Calculated properties

compound, symmetry, theory, result
Cd2OSe, I-42d, HSE06 + SOC, intrinsic carrier conc. (T = 600 K) 1.1e+16 per cm³; intrinsic carrier conc. (T = 900 K) 3.1e+17 per cm³
monoclinic Sr3Cr2TiO9, "C2, no. 5", r2SCAN+U, rms vibrational amplitude of Ti in the a direction at 298 K 0.061 Å; u_rms(Ti) along b at 298 K 0.057 Å; 298 K rms displacement ⟨u_c²⟩^(1/2) of titanium atoms 0.059 Å; rms vibrational amplitude of O in the a direction at 298 K 0.082 Å; u_rms(O) along b at 298 K 0.081 Å; 298 K rms displacement ⟨u_c²⟩^(1/2) of oxygen atoms 0.081 Å